First-principles data

When PbH2GeO4 (I-42d, no. 122) is calculated with SevenNet-l3i5 (machine-learned potential), the formation energy is -1.3 eV/atom.

When TiTaCu6 (Pmm2) is calculated with PET-MAD-S 1.6 (machine-learned potential), the formation energy is 0.0 eV/atom.

We ran DFT (PBEsol) on ordered Ba0.5Ca0.5Si2 (P2/m, no. 10) and found that its formation energy is -0.4 eV/atom.

We ran DFT (PBE) on Li2Ba2PAs (Pmm2) and found that its formation energy is -0.9 eV/atom.

When TaW3Si8 (C2/m, no. 12) is calculated with PET-MAD-S 1.6 (machine-learned potential), the formation energy is -0.3 eV/atom.

When CoPtNi2Si4 (Pm) is calculated with PET-OMat-S (machine-learned potential), the formation energy is -0.5 eV/atom.

We ran SCAN on CaCdAsCl (P-6m2, no. 187) and found that its formation energy is -1.2 eV/atom.

When MgAuP (P-62m, no. 189) is calculated with DFT-LDA, the formation energy is -0.3 eV/atom.

We ran AM05 on MoAl2 (Fm-3m, no. 225) (remark: doubtful) and found that its formation energy is 0.6 eV/atom.

When Ru4Ge3Si (R3) is calculated with r2SCAN meta-GGA (remark: doubtful: it includes the strain energy of another functional's geometry), the formation energy is -0.3 eV/atom.

We ran DFT (PBEsol) on Li4CaCdSn2 (R-3m, no. 166) (remark: doubtful: it includes the strain energy of another functional's geometry) and found that its formation energy is -0.4 eV/atom.

When RhPtAl2 (P4/mmm, no. 123) is calculated with DFT (PBEsol), the formation energy is -1.0 eV/atom.

When WZrS2Se2 (P3m1, no. 156) is calculated with PET-MAD-S 1.6 (machine-learned potential) (remark: doubtful: it includes the strain energy of another functional's geometry), the formation energy is -1.0 eV/atom.

When Ni4AuCuSn2 (R-3m, no. 166) is calculated with BLYP, the formation energy is 0.1 eV/atom.

When Ho2Ni2Sn (P4/mbm, no. 127) is calculated with DFT (PBE), the formation energy is -0.6 eV/atom.

We ran SCAN on Al4P2AsSb (P-42m, no. 111) (remark: doubtful: it includes the strain energy of another functional's geometry) and found that its formation energy is -0.5 eV/atom.

When CrSb2 (Pnnm) is calculated with DFT-LDA, the formation energy is 0.2 eV/atom.

When Cs2Pb2Cl3Br3 (P4mm, no. 99) is calculated with PBEsol+D3 (remark: doubtful: it includes the strain energy of another functional's geometry), the formation energy is -1.6 eV/atom.

We ran r2SCAN meta-GGA on ZrTiSiGe (Pmmm) and found that its formation energy is -0.5 eV/atom.

When lacunar spinel Mo4AlS8 (F-43m, no. 216) is calculated with WC (remark: doubtful: it includes the strain energy of another functional's geometry), the formation energy is -1.0 eV/atom.

We ran DFT (PBEsol) on ZrVN2 (P-3m1, no. 164) and found that its formation energy is -1.2 eV/atom.

We ran DFT (PBEsol) on BaCaSn2O6 (P4/mmm, no. 123) and found that its formation energy is -2.2 eV/atom.

When ZrSiC2 (P3m1, no. 156) is calculated with PW91 (remark: doubtful: it includes the strain energy of another functional's geometry), the formation energy is -0.1 eV/atom.

When scandium aluminate (R3, no. 146) (R3 order with 50% unlike pairs) is calculated with DFT (PBEsol), the formation energy is -3.3 eV/atom.

We ran MACE-MPA-0 (machine-learned potential) on Cu2AsCl (P3m1) and found that its formation energy is -0.1 eV/atom.

When SbTe2I (Pmma, no. 51) is calculated with PET-MAD-S 1.6 (machine-learned potential), the formation energy is -0.2 eV/atom.

We ran DFT-LDA on Co2RuPd2Si5 (P4mm) (remark: doubtful: it includes the strain energy of another functional's geometry) and found that its formation energy is -0.5 eV/atom.

We ran r2SCAN meta-GGA on Cu2CdZnO4 (P4/mmm, no. 123) (remark: doubtful: it includes the strain energy of another functional's geometry) and found that its formation energy is -0.9 eV/atom.

When TiCoTe4 (P2/m, no. 10) is calculated with rVV10, the formation energy is -0.3 eV/atom.

We ran SevenNet-l3i5 (machine-learned potential) on SrCaHf2O6 (Fm-3m) and found that its formation energy is -3.3 eV/atom.

We ran r2SCAN meta-GGA on ZrNbSi4 (C2/m, no. 12) and found that its formation energy is -0.5 eV/atom.

We ran r2SCAN meta-GGA on Ga3AlAs3Bi (Amm2, no. 38) and found that its formation energy is -0.3 eV/atom.